Computed values

Task: estimate the RPBE result for tantalum (space group Im-3m, no. 229) (in tension along [110], other stresses relaxed) (remark: not checked against measurements; in r2SCAN an instability sets in before the peak).
Answer: engineering tensile strain at peak stress 35 %